Simulation summary

ScAgP2Se6 (space group P-31c, trigonal) was studied in r2SCAN+rVV10, where its computed Kane parameter E_p for the transition across the lowest direct bandgap equals 0.05 eV.
Within r2SCAN+U, CrPdLiO4 (space group P4_122, tetragonal) (gap: HSE06, wavelength: 589, thickness: 200) is found to have a computed Kane parameter E_p for the transition across the lowest direct bandgap of 0.02 eV.
Within r2SCAN, FrH (space group Fm-3m) is found to have a computed Kane parameter E_p for the transition across the lowest direct bandgap of 1.39 eV.
Mo6ZrS8 (space group P-1, triclinic) was studied in r2SCAN, where its computed Kane parameter E_p for the transition across the lowest direct bandgap equals 0.08 eV.